First-principles data

Within hybrid DFT (HSE06), RbMnFeSe3 (space group #20) is found to have a theoretical least direct gap of 1.82 eV. Within DFT (PBE), Mn2FeBe3 (space group #166) is found to have a theoretical band gap of 0.00 eV. Within DFT (r2SCAN), LaCuSiS4 (space group Ama2) is found to have a magnetic moment of 0.00 μB per atom. Within r2SCAN+rVV10, TiBe2ZnGe2 (space group #99) is found to have a density of 5.61 g/cm³, a cohesive energy of 3.78 eV/atom and a states at Fermi level of 0.396 per eV per atom. Within r2SCAN+U, MnHAsO4 (space group #11) is found to have a shear modulus of 80 GPa and a Young's modulus of 202 GPa. AgAuIn2Te4 (space group #111) was studied in r2SCAN+rVV10, where its shear modulus equals 10 GPa and its Young's modulus equals 26 GPa. RbY2AsS2 (space group #164) was studied in r2SCAN+rVV10, where its mass that the first step gives off as S equals 2.4 %. Within DFT (r2SCAN), Fe3Ir4Ga (space group P-3m1) is found to have a density of 15.47 g/cm³, an energy above competing phases of 11 meV/atom, a cohesive energy of 5.93 eV/atom and a states at Fermi level of 0.27 per eV per atom. GeTa4Te4 (space group #72) was studied in r2SCAN+rVV10, where its formation energy equals -0.41 eV per atom. Within DFT (r2SCAN), LaMn4Sb12 (space group #204) is found to have a magnetic moment of 0.00 μB per atom. Within DFT (r2SCAN), Na10Fe2O7 (space group #8) is found to have a theoretical band gap of 0.67 eV. Li2FeO3 (space group #70) was studied in r2SCAN+U, where its formation energy equals -1.85 eV per atom.